Simulation summary

We ran DD-PBE0 on HSE06 geometries on the N_O–Ca_Hf pair in m-HfO2 (Q = +1, S = 1, O site, CN 3, avg. d(O–Hf) = 2.08 Å, ~C1) (remark: such values missed their lab check; not corrected for spin contamination) and found that its zero-field splitting D (spin-spin part only) is 36902 MHz and its size of the zero-field splitting E (spin-spin part only) is 172 MHz.